First-principles data

amorphous multicomponent oxide with In, Ga and Zn cations in a mole ratio of 3:1:2, O atom (bonded to 3 In and 1 Ga; 3.06 Å from the defect) at an O vacancy holding one H (charge -1; as H on metal; the missing O was bonded to 1 In and 2 Zn; nearest metals Zn at 1.8 Å, Zn at 2.0 Å, In at 2.1 Å, In at 3.3 Å and Ga at 3.4 Å)
functional: LAK on r²SCAN geometries
remark: such values missed their lab check; a learned potential made the glass; it may ionize in a larger cell; metals trap two of the electrons, and in HSE06 such forms are almost never as stable as charge +1
oxygen-17 quadrupolar coupling C_Q: 2.83 MHz

rhodium monosilicide (space group Pnma, No. 62), Au diffusing interstitially, cell setting with b < a < c
functional: optB86b-vdW on r²SCAN geometries
remark: not checked against measurements
diffusion barrier along [010]: 0.85 eV
migration energy for three-dimensional diffusion: 1.69 eV
highest saddle-point energy along the Au diffusion path relative to bulk Au: 4.46 eV

amorphous multicomponent oxide with In, Ga and Zn cations in a mole ratio of 1:4:1, In atom (bonded to 5 O at 2.04 to 2.29 Å), undefected host, quenched structure no. 4
functional: r²SCAN with semicore states
remark: such values missed their lab check, which had only other elements; a learned potential made the glass
¹¹⁵In quadrupolar coupling constant C_Q: -368 MHz

reconstructed bare monoclinic HfO₂(001) with O then replaced by 2 F at 8.5 per nm², recoil ejection of F from the surface, F bonded to 3 Hf atoms of the slab and 2.54 Å lower than the highest atom, initial velocity along the outward normal, 1.06 nm² supercell, T = 0 K
functional: RPBE on r²SCAN geometries
remark: not checked against measurements
rigid dissociation energy for loss of neutral F (no atoms relaxed): 6.71 eV

uncovered monoclinic WO₃ (001), ligand transfer O* + Hacac → O-H* + acac*, which hands acac to a top W atom (originally bonded to 5 O), simulation cell with a 1.08 nm² cross-section parallel to the surface
functional: rev-vdW-DF2//r²SCAN+rVV10
remark: not checked against measurements; its electronic state is in doubt; other bonds change too
reaction energy with the separated reactants as the zero of energy: 2.44 eV

the reaction Si3H8* → SiH3SiH2* + SiH3* on Si-terminated tetragonal MoSi2(112) precovered with 5.6 I per nm², 1.24 nm² cell
functional: RPBE//rev-vdW-DF2
remark: the surface itself rearranges; the layer rearranges into a higher form than its reference, and a lower one may exist; the barrier may be far too high, as the path may not begin at the reactant's lowest pose; the search may have missed a lower arrangement of the layer; only an estimate, as no saddle converged
ETS − E(separately adsorbed products): 2.52 eV

monoclinic zirconium oxide (space group P2₁/c, No. 14), complex of a Sr-on-Zr substitution and a N-on-O substitution, -1 charge state, on the oxygen site with 3 zirconium neighbors between 2.05 and 2.16 Å
functional: r2SCAN
remark: such values missed their lab check, which had only other elements
initial-state Zr 3d BE shift vs. pristine bulk (one atom, 2.4 Å from defect center): -0.58 eV
initial-state Zr 3d BE shift vs. pristine bulk (one atom, 2.6 Å from defect center): -0.36 eV
initial-state Zr 3d BE shift vs. pristine bulk (one atom, 3.5 Å from defect center): -0.06 eV
initial-state Zr 3d BE shift vs. pristine bulk (one atom, 3.8 Å from defect center): -0.47 eV

germanium, Sn-vacancy complex, charge-state-specific ground-state geometry
functional: HSE06
(−1/−2) double acceptor level above the valence band: 0.30 eV
pressure derivative of the (-1/-2) level position above the valence-band maximum: 6 meV/GPa
rate of change with pressure of EC − ET for the (-1/-2) level: 45 meV/GPa

TaP (space group I41md), cleavage on the (001) plane, NbAs-type structure, cut between atomic planes 1.90 Å apart, with Ta outermost on one side and P on the other
functional: r2SCAN
remark: r2SCAN probably overstates the clean faces' magnetism
rigid-body separation energy E_sep at a crack opening of 1.4 Å: 4.090 J/m²
rigid-body separation energy E_sep at a crack opening of 1.9 Å: 4.780 J/m²
rigid-body separation energy E_sep at a crack opening of 2.6 Å: 5.146 J/m²
rigid-body separation energy E_sep at a crack opening of 3.6 Å: 5.304 J/m²
unrelaxed W_sep at large separation: 5.382 J/m²

aluminium nitride, Ca-on-Al substitution, charge 0, spin 1/2, about Cs symmetry, nucleus: Ca with 5 N at 2.18 to 2.91 Å, part of the defect, 2.22 Å from the atom with the most spin
functional: DD-PBE0 on HSE06 geometries
remark: the isotropic part lacks core polarization
isotropic hyperfine coupling constant a_iso of ⁴³Ca: -12.1 MHz
anisotropic ⁴³Ca hyperfine constant b (A∥ = a + 2b): -8.34 MHz

gas-phase reaction Ru(C2H5)Cp(CO)2 + Si(NH2)4 → Ru(C2H5)(NH2)(CO)2 + Si(NH2)3(cyclo[CHCHCHCHCH]), second reactant: a molecular model of an amino group; surface modeled: silicon nitride
functional: ωB97M-V//ωB97X-D3(BJ)
remark: not checked against measurements
enthalpy of reaction at 298 K: 257.6 kJ/mol
ΔrG(100 °C, 1 bar): 241.8 kJ/mol
ΔrG(200 °C, 1 bar): 237.8 kJ/mol
ΔrG(300 °C, 1 bar): 233.8 kJ/mol
ΔrG(400 °C, 1 bar): 229.8 kJ/mol

Ta₅N₆ (space group P6₃/mcm, No. 193), Os-on-N substitution
functional: PBEsol on r²SCAN geometries
remark: not checked against measurements
solution energy of Os relative to bulk Os and N₂: 5.74 eV

O-vacancy defect near the interface between HfO₂ and Ge(001), 2.4 Å into the amorphous HfO2 from interface 1, the upper (001) face of Ge against HfO2, total charge +1, reaction: H in the O vacancy → the vacancy + H on a nearby anion
functional: r²SCAN + transition-state theory with a kT/h prefactor
remark: one path at one site in one model; more than one step, with one saddle converged; not checked against measurements
log10 of the ZPE-corrected forward rate constant in s⁻¹ at 125 °C: -13.0
log10 of the ZPE-corrected forward rate constant in s⁻¹ at 400 °C: -2.2
log10 kr (s⁻¹, ZPE-corrected, T = 125 °C): -18.5
log10 kr (s⁻¹, ZPE-corrected, T = 400 °C): -5.4

F_O in amorphous Ga-Zn oxide (Ga:Zn = 1:2), first shell of the O site before the defect is introduced: Ga at 1.77 Å, Zn at 1.90 and 1.96 Å
functional: HISS
remark: a learned potential made the glass; not checked against measurements; one site in one model; the ion has left its site, so it's more like an interstitial near a neutral vacancy
(+1/−1) transition level below the conduction band: -0.15 eV

indium gallium zinc oxide (space group P2/m, No. 10), complex of a F interstitial and an Al-on-Ga substitution, cation-ordered structure, total magnetic moment 3 μB for q = +2 and 2 μB for q = +1
functional: HSE06
remark: the same atoms are lower as another defect
(+2/+1) double donor level above the valence band: 0.06 eV
(+2/+1) double donor level below the conduction band: 2.96 eV

InGaZnO4 (R3m) with Mn on 11.1% of the Ga sites (1.4×10²¹ cm⁻³), crystal with Ga and Zn in separate layers, periodic array of neutral dopants, at the undoped r2SCAN lattice, no spin-orbit coupling
functional: HSE06 on r²SCAN geometries
remark: not checked against measurements
doping-induced shift of the lowest level of the split valence band edge (majority spin): -0.167 eV
spectral weight of the lowest majority-spin VBM-derived level: 7 %
doping-induced valence-band-edge shift ΔEv for the second-lowest split component (majority spin): 0.063 eV
host VBM character of the second-lowest VBM-derived majority-spin level: 83 %

amorphous In-Ga oxide (In:Ga = 1:1), O atom (bonded to 1 In and 2 Ga at 1.83 to 2.11 Å), defect-free, quenched sample 5
functional: LAK on r²SCAN geometries
remark: such values missed their lab check; a learned potential made the glass
oxygen-17 quadrupolar coupling C_Q: 4.73 MHz

the reaction SiH3N(CH3)2* → N(CH3)2* + SiH3* on Co/Si-terminated CoSi(100) precovered with 1.9 (Cp) per nm², 1.56 nm² cell
functional: harmonic transition-state theory on optB88-vdW//rev-vdW-DF2
remark: the same calculation in rev-vdW-DF2 missed its lab check on clean surfaces' barriers; may be too fast, as any rise to the separated fragments isn't counted
log₁₀ of the reaction probability per gas-surface collision at 300 °C, without blocking by the layer: 0.0

alpha-aluminium oxide (space group R3̄c, No. 167), oxygen divacancy, total magnetic moment 1 μB for q = -1 and 0 μB for q = -2
functional: r2SCAN
remark: this method missed its lab check
(−1/−2) double acceptor level above the valence band: 6.79 eV
(−1/−2) double acceptor level below the conduction band: 0.36 eV

initially bare ZrN(100), after replacing 2.4 N per nm² by 3 F each, reaction N(surface) + 3 HF(g) → 3 F(surface) + NH3(g), simulation cell with a 0.84 nm² cross-section parallel to the surface
functional: rev-vdW-DF2//r²SCAN+rVV10
remark: not checked against measurements
integral reaction energy at this coverage, averaged from zero coverage: -4.03 eV
mean energy change of the reaction on going from 1.2 nm⁻² to this coverage: -4.06 eV

cobalt disilicide (space group Fm3̄m, No. 225), dissolved La, chemical potentials bounded by the elemental phases or spontaneous vacancy formation, competing compounds not considered
functional: RPBE on r²SCAN geometries
remark: the same calculation in r2SCAN missed its lab check; this route is in doubt
equilibrium Ea for Si-vacancy-assisted diffusion from the ground-state site, Co-rich: 0.94 eV
equilibrium activation energy for diffusion by the Si vacancy mechanism, relative to its most stable site (Si-rich limit): 1.56 eV

reaction Al(CH3CH(CH2)CH3)(Me-amd)* → Al(Me-amd)* + CH3CH(CH2)CH3* on Al/Cu-terminated θ-CuAl2(101), Me-amd: N,N'-dimethylacetamidinate
functional: harmonic transition-state theory on optB88-vdW//rev-vdW-DF2
remark: the same calculation in rev-vdW-DF2 missed its lab check on barriers
decadic logarithm of the forward rate coefficient in s⁻¹ at 200 °C: 5.9
decadic logarithm of the forward rate coefficient in s⁻¹ at 300 °C: 7.1
decadic logarithm of the forward rate coefficient in s⁻¹ at 400 °C: 8.0
log10 of the backward rate constant in site⁻¹ s⁻¹ at 300 °C and unit coverages: 9.9

SiH₃CH₃* → SiH₂CH₃* + H* on the Ni/Si-terminated NiSi(010) surface (lattice parameters b < a < c)
functional: optB88-vdW//rev-vdW-DF2
remark: the same calculation in rev-vdW-DF2 missed its lab check; the barrier may be too low, as DFT didn't follow the whole path
forward activation barrier from the adsorbed reactant: 0.14 eV
TS energy vs. gas-phase reactant: -0.65 eV

protolytic elimination of CH₄ from BCl₂CH₃ + HCl to form BCl₃ in the gas phase
functional: ωB97M-V//ωB97X-D3(BJ)
enthalpy of reaction at 298 K: -59.5 kJ/mol
ΔrG(100 °C, 1 bar): -52.6 kJ/mol
ΔrG(200 °C, 1 bar): -50.9 kJ/mol
ΔrG(300 °C, 1 bar): -49.1 kJ/mol
ΔrG(400 °C, 1 bar): -47.3 kJ/mol